Simulation summary

Q: What does AM05 give for Ni₄Fe₃Mn [P2/m, No. 10]?
A: The average DOS within approximately ±0.2 eV of the Fermi level is 0.963 states/eV per atom, the spin polarization near the Fermi level is 15.85 % and the largest local spin magnetic moment μ_spin is 2.464 μ_B.

Task: estimate the WC result for a 2D sheet of NiTe.
Answer: average DOS within approximately ±0.2 eV of the Fermi level 0.984 states/eV per atom

Task: estimate the DFT-PBE result for Co₃Ru₄ [R3, No. 146] (at 10 GPa).
Answer: average DOS within approximately ±0.2 eV of the Fermi level 1.306 states/eV per atom

Q: What does DFT-PBE give for VZrHfN₃ [P3m1, No. 156] (remark: doubtful)?
A: The average DOS within approximately ±0.2 eV of the Fermi level is 0.516 states/eV per atom.